First-principles data

3R-CuGaO2 / derived from r2SCAN and from AFQMC on cohesion (with the RPA's size correction) / AFQMC cohesive energy density 0.423 eV/Å³